Task: estimate the DFT (PBE) result for L10 NiFe (P4/mmm).
Answer: wavenumber of the lowest-lying optical phonon at the Brillouin zone centre (negative if imaginary) 204.1 cm-1

Q: What does DFT (PBEsol) give for HfFeCoNi (Pmm2)?
A: The enthalpy of formation is -0.16 eV per atom.

Task: estimate the DFT (r2SCAN) result for tetragonal CaSi2.
Answer: DOS near E_F (about ±0.2 eV) 0.248 states/eV per atom and ΔE relative to R-3m (form 1) 25.93 meV atom⁻¹

Q: What does DFT (PBE) give for Sc4IrCuAl2 (R-3m) ((0001)-plane biaxial strain: -1%)?
A: The out-of-plane strain normal to (0001) is 0.522 %.

Task: estimate the PET-OMat-S (machine-learned potential) result for Ta2VC3 (I4/mmm).
Answer: atomic volume 10.6 Å³ per atom

Task: estimate the PET-OMAD-S (machine-learned potential) result for zinc-blende BP (F-43m).
Answer: Vickers hardness H_V from an empirical formula 20.18 GPa, polycrystalline longitudinal sound velocity 10.60 km s⁻¹, polycrystalline shear wave velocity 6.666 km s⁻¹ and elastic Debye temperature θ_D 967.0 K
In the lab, it shows a microindentation hardness of 37 GPa (sphalerite (L.T.)) and a Debye temperature of 985 K.

Task: estimate the DFT (r2SCAN) result for zinc-blende ZnS (F-43m) (-3.6% biaxial strain in the (001) plane).
Answer: E_strain 16.67 meV atom⁻¹ and average in-plane stress (σ_xx + σ_yy)/2 (tensile > 0) -3.904 GPa

Q: What does MACE-MPA-0 (machine-learned potential) give for InCu2GaO4 (P-3m1)?
A: The arithmetic mean of the Voigt and Reuss shear moduli is 43.81 GPa, the E_VRH is 118.1 GPa, the elastic modulus C11 is 176.9 GPa, the elastic modulus C12 is 83.60 GPa, the elastic modulus C13 is 87.23 GPa and the elastic modulus C33 is 336.9 GPa.